First-principles data

* Pd-Cd-Al compound Pd$_{4}$Cd$_{3}$Al (I4/mmm): MACE-MPA-0 (machine-learned potential) elastic constant C44 60.51 GPa, Poisson's ratio (Hill average) 0.364, longitudinal speed of sound in a polycrystal 3.983 km/s, transverse speed of sound in a polycrystal 1.844 km/s, elastic Debye temperature 241.3 K
* Ba-Ni-Al compound Ba$_{2}$NiAl (R3m), constrained to the Ba$_{2}$IrAl lattice: GGA-PBEsol elastic constant C44 2.98 GPa
* Y-Ir-Ag-Au compound Y$_{6}$Ir$_{4}$AgAu (I4/mmm), constrained to the Y$_{6}$Cu$_{4}$AgAu lattice: MACE-MPA-0 (machine-learned potential) elastic constant C44 38.73 GPa, Poisson's ratio (Hill average) 0.324, longitudinal speed of sound in a polycrystal 3.670 km/s, transverse speed of sound in a polycrystal 1.872 km/s, elastic Debye temperature 222.2 K
* Sr6Pt2Au (P-31m): PET-MAD-S 1.6 (machine-learned potential) elastic constant C44 13.97 GPa, Poisson's ratio (Hill average) 0.301, longitudinal speed of sound in a polycrystal 2.896 km/s, transverse speed of sound in a polycrystal 1.545 km/s, elastic Debye temperature 151.3 K